DFT results

HSE06+D3(BJ) run on HfTa2Se6 [C2/m], sheet, 2 layers finished: workfunction = 4.98 eV
r2SCAN run on IrNdP (110) surface [I41md], 4.3 Å thick film finished: workfunction = 3.07 eV
r2SCAN+SOC run on SrRuIrGa2 [I-4m2], (100) surface, 10.6 Å film finished: workfunction = 3.90 eV
r2SCAN+SOC run on RuTa2 (001) surface [I4/mmm], 19.3 Å thick film finished: workfunction = 4.29 eV
PBEsol run on Al2Pt3Sc (10-10) surface [P63/mmc], 7.4 Å thick film finished: workfunction = 4.57 eV
HSE06 run on Ba2Ca4Sr3 (001) surface [C2/m], 8.6 Å thick film finished: workfunction = 2.60 eV
HSE06 run on CaZn5Zr4 (101) surface [P4/mmm], 9.9 Å thick film finished: workfunction = 3.60 eV
PBEsol run on NOZr4 (110) surface [I41md], 10.7 Å thick film finished: workfunction = 3.47 eV
HSEsol run on La3PSe2 (001) surface [Immm], 12.8 Å thick film finished: workfunction = 2.46 eV
PBEsol run on Co2CuRu3 (010) surface [Amm2], 7.9 Å thick film finished: workfunction = 4.53 eV
HSE06 run on MgFe2 [P63/mmc], (10-10) surface, 8.3 Å film finished: workfunction = 3.78 eV
PBEsol run on Ni3Au2CuSn6 [P-31m], (11-20) surface, 10.6 Å film finished: workfunction = 4.42 eV
HSE06 run on Ag5Cu4 (100) surface [Fmm2], 7.8 Å thick film (remark: doubtful) finished: workfunction = 4.11 eV
HSE06 run on AgLaNiSi2 (100) surface [P4/nmm], 4.2 Å thick film (remark: doubtful) finished: workfunction = 2.95 eV
LDA run on CoV10 (110) surface [C2/m], 7.7 Å thick film finished: workfunction = 4.23 eV
mBEEF run on HfTiTaPd [P4mm], (110) surface, 11.4 Å film finished: workfunction = 4.11 eV
HSE06 run on Mo4Ta5 (110) surface [I4/mmm], 20.4 Å thick film (remark: doubtful: the k-mesh, or the interpolation on it, may be too coarse) finished: workfunction = 4.85 eV
HSE06 run on Ge2IrMg4Rh (11-20) surface [P-6m2], 10.7 Å thick film finished: workfunction = 4.27 eV
r2SCAN+D3(BJ) run on NbTe6Zr2 [C2/m], freestanding sheet, 2-layer-thick film finished: workfunction = 4.83 eV
LDA run on Zr3S [I-4], (110) surface, 15.2 Å film finished: workfunction = 3.57 eV
BEEF-vdW run on SnV (110) surface [I4/mmm], 9.0 Å thick film finished: workfunction = 4.54 eV
HSE12s run on ScRuNiSi2 [I-4m2], (100) surface, 11.5 Å film finished: workfunction = 4.49 eV
r2SCAN+rVV10 run on Y3CuGa2Al3 [P-62m], (10-10) surface, 6.0 Å film finished: workfunction = 3.39 eV
HSE06 run on MoCr8 [I4/mmm], (101) surface, 5.4 Å film finished: workfunction = 4.12 eV
MVS run on AuBa3 (11-20) surface [R-3m], 11.5 Å thick film finished: workfunction = 2.37 eV
r2SCAN run on Ag5Au6Ge (001) surface [Immm], 18.3 Å thick film finished: workfunction = 4.55 eV
PBEsol run on Nb2Se (100) surface [C2/m], 13.9 Å thick film finished: workfunction = 4.00 eV
PBEsol run on IrSiTa (001) surface [Pnma], 14.5 Å thick film finished: workfunction = 4.57 eV
HSE06 run on Co3Ni (100) surface [Pmmn], 6.0 Å thick film finished: workfunction = 4.44 eV
optB88-vdW run on MoReS6Ti, neutral Mo-on-S antisite (Mo_{S}) (next to 2 Mo and 1 Ti) in a sheet, 27-atom simulation cell (remark: doubtful) finished: workfunction = 5.08 eV
SCAN+rVV10 run on tetragonal Heusler CoRh2Sb (100) surface, 7.9 Å thick film finished: workfunction = 4.62 eV
HSE06 run on Pd3Sn (100) surface [I4/mmm], 8.1 Å thick film finished: workfunction = 4.54 eV